{"formula": "Cr5S8", "sg": "C2/m", "case": "phosphorus substituting for sulfur (site 2 of 3), on 1 of 16 sublattice sites", "xc": "HSE06", "remark": "not the ground state", "substitution energy [eV]": 1.98}
{"formula": "CoSb2-type iridium dinitride", "case": "aluminum substituting for nitrogen (site 1 of 2), on 1 of 24 sublattice sites", "xc": "PET-MAD-S 1.6 (machine-learned potential)", "substitution energy [eV]": 2.00}
{"formula": "Y2FePt3Si4", "sg": "C222", "case": "indium substituting for silicon (site 1 of 3), on 1 of 12 sublattice sites", "xc": "MS-PBEl", "remark": "doubtful: it includes the strain energy of another functional's geometry", "substitution energy [eV]": 1.14}
{"formula": "TiTaAl4", "sg": "I-4m2", "case": "tin substituting for aluminum (next to 8 Al and 4 Ti), on 1 of 16 sublattice sites", "xc": "PET-OMAD-S (machine-learned potential)", "substitution energy [eV]": 0.67}
{"formula": "HfTiCu2Ge4", "sg": "P4mm", "case": "Zr substituting for Ti, 1 in 4", "xc": "r2SCAN+SOC", "remark": "doubtful: it includes the strain energy of another functional's geometry", "substitution energy [eV]": -0.59}
{"formula": "Zn3Se2Te", "sg": "P3m1", "case": "phosphorus substituting for selenium (site 1 of 2), on 1 of 8 sublattice sites", "xc": "rSCAN", "remark": "doubtful: it includes the strain energy of another functional's geometry", "substitution energy [eV]": 1.73}
{"formula": "RhSnS", "sg": "P-1", "case": "selenium substituting for sulfur, on 1 of 12 sublattice sites", "xc": "LDA", "remark": "doubtful: it includes the strain energy of another functional's geometry", "substitution energy [eV]": 0.42}
{"formula": "Cd3SSeTe", "sg": "Cc", "case": "bromine substituting for tellurium, on 1 of 6 sublattice sites", "xc": "MS1", "remark": "doubtful: it includes the strain energy of another functional's geometry", "substitution energy [eV]": 0.42}
{"formula": "TiCu9In2", "sg": "R-3m", "case": "lead substituting for indium, on 1 of 8 sublattice sites", "xc": "r2SCAN+rVV10", "remark": "doubtful", "substitution energy [eV]": 0.82}
{"formula": "SrAuP", "sg": "P2_13", "case": "yttrium substituting for strontium, on 1 of 8 sublattice sites", "xc": "PBEsol", "substitution energy [eV]": 0.27}
{"formula": "Zn4S2SeTe", "sg": "P-4m2", "case": "arsenic substituting for sulfur, on 1 of 8 sublattice sites", "xc": "vdW-DF2", "remark": "doubtful: it includes the strain energy of another functional's geometry", "substitution energy [eV]": 2.05}
{"formula": "ZnPo (zinc polonide)", "sg": "F-43m", "case": "gold substituting for zinc, on 1 of 16 sublattice sites", "xc": "HSE06", "substitution energy [eV]": 1.51}